First-principles data

| formula | symmetry | functional | result |
|---|---|---|---|
| hexagonal BaSi₃ | P6₃/mmc | r²SCAN | occupation n_5p per Ba atom 5.9; occupied Ba 5p band center relative to the Fermi level -13.82 eV; occupation n_3p per Si atom 2.9; occupied Si 3p band center relative to the Fermi level -3.88 eV |
| BaSrS2 | P4/nmm | r2SCAN+rVV10 | me* 0.47 m_e |
| triclinic CmHP₄O₁₂ | P1̄ | r²SCAN | average Bader volume of Cm 17.4 Å³; average Bader volume of H 1.4 Å³; average Bader volume of P 2.8 Å³; average Bader volume of O 16.5 Å³ |
| monoclinic Sr₈Ir₂In | C2/m | r²SCAN | N(EF) 0.74 per eV per atom |
| monoclinic Li₄O(CO₃) | Cm | r²SCAN | r²SCAN energy gap without spin-orbit interaction 5.04 eV |
| triclinic Ag₆Ga₂Al | P1̄ | r²SCAN | unscreened Drude plasma frequency ħω_p 6.92 eV; lowest principal unscreened plasma frequency 6.20 eV; energy of the lowest plasmon mode 9.51 eV; plasmonic figure of merit −ε′/ε″ at 633 nm 0.91; solar absorptance αs (opaque) 22 %; visible transmittance T_vis at a film thickness of 10 nm 21 % |
| orthorhombic La₃Au₂Ga₃ | Cmcm | r²SCAN | CIE 1976 lightness 77; CIELAB a* -1; CIELAB b* 4; metric chroma C*ab 4 |
| B19 TiPd | - | r²SCAN | mass density 8.25 g cm⁻³ |
| tetragonal Fe₇Ir | I4/mmm | r²SCAN | interband contribution to ε2 at 0.5 eV 89; interband contribution to ε2 at 0.75 eV 59; interband contribution to ε2 at 1 eV 41; interband contribution to ε2 at 1.25 eV 32; interband contribution to ε2 at 1.5 eV 27; interband contribution to ε2 at 2 eV 21 |
| Zr3Ir2CuZnAl2 | Amm2 | r²SCAN | total DOS at the Fermi energy calculated with SOC 0.42 per eV per atom; cohesive energy including spin-orbit coupling 5.44 eV atom⁻¹ |
| trigonal Ba₃Lu₂UO₉ | P3̄m1 | r²SCAN | Vzz at the Lu nucleus 0.76 ×10²¹ V/m²; EFG asymmetry parameter η at the Lu site 0.00; magnitude of CQ(Lu) 64.1 MHz; frequency of the uppermost Lu NQR line 13.7 MHz; Vzz at the U nucleus -1.09 ×10²¹ V/m²; EFG asymmetry parameter η at the U site 0.00 |
| cubic Ba₂BiScO₆ | Fm3̄m | r²SCAN | theoretical band gap 2.38 eV |
| rhombohedral Cs₆SBr₄ | R3̄c | r2SCAN+rVV10 | occupation n_5p per Cs atom 6.0; Cs 5p-band center vs. VBM (occupied states) -8.62 eV; occupation n_3p per S atom 5.5; S 3p-band center vs. VBM (occupied states) -0.08 eV; occupation n_4p per Br atom 5.8; Br 4p-band center vs. VBM (occupied states) -2.71 eV |
| SmRuGe | Pnma | r²SCAN | CIE 1976 lightness 73; CIELAB a* 4; CIELAB b* -3; metric chroma C*ab 5 |
| orthorhombic AlVF₅ | Immm | r2SCAN+U | net magnetization 0.42 T |
| HfPtCuIn | F-43m | r²SCAN | shortest Cu–In distance 2.80 Å; shortest Hf–Pt distance 2.80 Å; shortest Pt–In distance 2.80 Å |
| hexagonal Li₃Sr₂C₆O₆N₆F | P6₃/m | r²SCAN | E_f -1.46 eV atom⁻¹ |
| orthorhombic Cu₂Si | Cmcm | r²SCAN | elastic modulus c11 297 GPa; elastic modulus c12 108 GPa; elastic modulus c13 105 GPa; elastic modulus c22 288 GPa; elastic modulus c23 102 GPa; elastic modulus c33 189 GPa |
| rhombohedral Mg₃WO₆ | R3̄ | r²SCAN | occupation n_5d per W atom 3.0; W 5d-band center vs. VBM (occupied states) -4.34 eV; occupation n_2p per O atom 5.2; O 2p-band center vs. VBM (occupied states) -2.10 eV |
| orthorhombic Ca₂PdN | Cmcm | r²SCAN | CIE 1976 lightness 69; CIELAB a* -3; CIELAB b* 14; metric chroma C*ab 15 |
| monoclinic C₁₂H₆MnN₂O₄ | C2/c | r2SCAN+rVV10 | ⟨μ_spin(Mn)⟩ including induced moments 5 Bohr magnetons |
| orthorhombic LaAtBr | Cmcm | r2SCAN+rVV10 | occupation n_5d per La atom 2.1; occupation n_4f per La atom 0.2; occupied La 4f band center relative to the Fermi level -3.10 eV; occupation n_6p per At atom 5.1; occupied At 6p band center relative to the Fermi level -3.93 eV; occupation n_4p per Br atom 5.3 |
| tetragonal HfAu₄ | I4/m | r²SCAN | mean atoms-in-molecules (AIM) charge on Hf 1.93 e; mean atoms-in-molecules (AIM) charge on Au -0.48 e |
| CaMg3Si3O10 | P-1 | r²SCAN | theoretical band gap 4.34 eV |
| monoclinic Fe₅O₇ | Cm | HSE | magnitude of the largest Fe magnetic moment within atomic spheres 3.98 Bohr magnetons; magnitude of the largest O magnetic moment within atomic spheres 0.18 Bohr magnetons |
| trigonal ZnRhF₆ | P3̄1c | r²SCAN | atomic volume 12.0 Å³ per atom |
| cubic Sr₂GaTiO₆ | Fm3̄m | r²SCAN | N(EF) 0.41 per eV per atom |
| NaPuO(PO4) | C2/c | r2SCAN+U | m(Pu) 3.48 Bohr magnetons |
| monoclinic CsYInTe₃ | P2₁/m | r2SCAN+rVV10 | occupation n_5s per Te atom 1.7; occupied Te 5s band center relative to the Fermi level -10.49 eV; occupation n_5p per Te atom 4.6; occupied Te 5p band center relative to the Fermi level -1.87 eV |
| C20H24N4O8 | P-1 | r2SCAN+rVV10 | effective mass of electrons along the crystallographic a axis 4.8 m_e |
| orthorhombic Ti₆Ir₅Cu | Cmmm | r²SCAN | average Bader volume of Ti 9.2 Å³; average Bader volume of Ir 21.5 Å³; average Bader volume of Cu 14.2 Å³ |
| tetragonal NiPd₆Cu | P4/mmm | r²SCAN | Vzz at the Ni nucleus 7.36 ×10²¹ V/m²; EFG asymmetry parameter η at the Ni site 0.00; magnitude of CQ(Ni) 28.8 MHz; frequency of the uppermost Ni NQR line 14.4 MHz; Vzz at the Cu nucleus 0.35 ×10²¹ V/m²; EFG asymmetry parameter η at the Cu site 0.00 |